formula, symmetry, system, theory, result
Sr2(CN2)Cl2, C2/m, -, the RPA on formation and cohesion (on r²SCAN's orbitals), cohesive energy E_coh from ACFDT-RPA 4.91 eV per atom; random-phase-approximation (RPA) formation energy -1.76 eV per atom
L12 TaRh3, -, (110) face, DFT (r2SCAN), E_vac − E_F 4.3 eV